ZnAg<sub>2</sub>Pd<sub>2</sub> [No. 139] by DFT (r2SCAN) => magnetic moment 0.00 μB/atom
Ga<sub>6</sub>MoNb [No. 123] by DFT (PBEsol) (remark: the magnetic order is undecided) => magnetic moment 0.06 μB/atom
FeMnSi<sub>4</sub> [No. 64] by DFT (r2SCAN) => magnetic moment 0.00 μB/atom
Be<sub>2</sub>GeSiAs<sub>4</sub> [No. 82] by hybrid DFT (HSE06) => magnetic moment 0.00 μB/atom
GaMg<sub>3</sub>N [No. 221] by DFT (r2SCAN) => magnetic moment 0.00 μB/atom
Nb<sub>2</sub>CN [No. 166] by DFT (r2SCAN) => magnetic moment 0.00 μB/atom
BeSiN<sub>2</sub> (beryllium silicon nitride) [No. 160] by DFT (r2SCAN) => magnetic moment 0.00 μB/atom
Al<sub>2</sub>CoNb<sub>5</sub> [No. 140] by DFT (PBEsol) => magnetic moment 0.00 μB/atom
Ga<sub>2</sub>CaN<sub>2</sub> [No. 194] by DFT (r2SCAN) => magnetic moment 0.00 μB/atom
Zn<sub>3</sub>Li<sub>2</sub>Ge<sub>3</sub>P<sub>4</sub>S<sub>4</sub> [No. 81] by hybrid DFT (HSE06) => magnetic moment 0.00 μB/atom
InY<sub>2</sub>B<sub>2</sub> [No. 187] by DFT (r2SCAN) (remark: the magnetic order is undecided) => magnetic moment 0.09 μB/atom
Ge4SbTe4 [P3m1] by r2SCAN+rVV10 => magnetic moment 0.00 μB/atom
GaInCaO<sub>4</sub> [No. 62] by hybrid DFT (HSE06) => magnetic moment 0.00 μB/atom
CdBiO<sub>3</sub> [No. 146] by DFT (r2SCAN) => magnetic moment 0.00 μB/atom
Cr<sub>2</sub>O<sub>3</sub>F [No. 38] by DFT (r2SCAN) (remark: the magnetic order is undecided) => magnetic moment 0.83 μB/atom
NaTiO2 [P63/mmc] by DFT (r2SCAN) (remark: the magnetic order is undecided) => magnetic moment 0.00 μB/atom